Computed values

With HSEsol, we obtain for tetragonal KNa4CuO2Se (P4/mmm, tetragonal) (uniaxially strained by +3% along [001]) a calculated energy gap of 2.62 eV.

Calculations on monoclinic ordered Sc0.5In0.25Ga0.25N (Pm, monoclinic) (lattice parameters set to Sc2InAlN4 values) with PBE0 yield a calculated smallest direct gap of 3.573 eV.

Calculations on orthorhombic Na2ZnSiS2Se2 (Fmm2, orthorhombic) (+2.4% (010) biaxial strain, out-of-plane dimension fixed) with DFT (PBEsol) yield a static dielectric constant κ of 8.3.

Calculations on rhombohedral Pb3ZnSe3Te (R3m, rhombohedral) (lattice parameters set to Pb3CdSe3Te values) with HSE06 hybrid DFT yield a nearest-neighbor distance averaged over all atoms of 2.912 Å and a mean distance between the zinc site and the 6 closest atoms of 2.880 Å.

With r2SCAN+rVV10, we obtain for monoclinic CsHSe (Pm, monoclinic) (remark: doubtful) a directional harmonic mean hole mass ⟨1/m_h*⟩⁻¹ of 0.892 m_e.

Calculations on monoclinic TiZn2Si (C2/m, monoclinic) with HSE06 hybrid DFT yield a calculated energy gap of 0.00 eV.

Calculations on inverse Heusler Mn2RuSn (F-43m, cubic) with TM yield a magnetic moment of 1.81 μB per atom.

Calculations on rhombohedral LaScIn2O6 (R-3, rhombohedral) (uniaxially strained by -1.6% along [11-20]) with DFT (PBEsol) yield a V/N of 14.9 Å^3/atom.